Calculated properties

amorphous phase of InGaZnO$_{4}$ (3 K/ps quench), Zn atom (bonded to 4 O at 1.91 to 2.03 Å), defect-free, melt-quenched sample 7 by HSE06 on r2SCAN geometries (remark: such values missed their lab check; a learned potential made the glass) -> quadrupole coupling C_Q of ⁶⁷Zn 17.2 MHz